Calculated properties

Calculations on the Va_O–N_O center in polar orthorhombic HfO₂ (Pca2₁) (charge 0, spin 1/2, on the O site with 3 Hf at a mean 2.10 Å and the O site with 4 Hf at a mean 2.18 Å, about C1 symmetry, nucleus: Hf with 5 O at 2.03 to 2.24 Å and 1 N at 2.07 Å, 3.94 Å from the atom with the most spin) with hybrid DFT (HSE06) (remark: hardly checked against measurements for such a metal; the electron may be partly the host's own; the orbital term is left out, and may be large; the isotropic part lacks core polarization) yield an isotropic hyperfine coupling constant of ¹⁷⁷Hf of 30.1 MHz and an axial part (A∥ − A_iso)/2 of the ¹⁷⁷Hf hyperfine tensor of 5.78 MHz.